First-principles data

At the HSE06 level, NaBaLaCl6 (space group P3, No. 143) (on the lattice of NaBaLaBr6) shows a lowest ω_opt(Γ) (< 0 if imaginary) of -40.75 cm-1.
At the PBEsol level, MgCdVO4 (space group Cm, No. 8) (remark: doubtful) shows a directionally averaged hole effective mass (harmonic mean) of 5.497 m_e.